Ba2Br6Sr (P-62m)
functional: LAK
electron effective mass: 0.55 m_e